Simulation summary

ordered Ga0.8Al0.2Sb (R3m) was studied in r2SCAN+rVV10 with HSE06 band edges, where its p type limit above valence band equals -0.79 eV and its n type limit below conduction band equals -0.15 eV.
Ba3(BO3)As (P63/mmc) was studied in r2SCAN with HSE06 band edges, where its p type limit above valence band equals -0.50 eV and its n type limit below conduction band equals -0.12 eV.